DFT results

| formula | symmetry | functional | magnetization M [μB/atom] |
|---|---|---|---|
| Mg2Ni2H3 | R-3m | r2SCAN | 0.00 |